First-principles data

HISS run on V_O near the interface of m-HfO₂ (001) over amorphous SiO₂, site in the amorphous SiO₂ film, 2.0 Å off interface 1, CN = 2 (Si) (remark: one site in one model; shallow levels aren't counted; a nearby site is lower; a lower state of another sort isn't counted) finished: favored charge state at EF = EV of monoclinic HfO₂ = 2 e, most stable charge state with the Fermi level at the conduction-band minimum of monoclinic HfO₂ = 0.00 e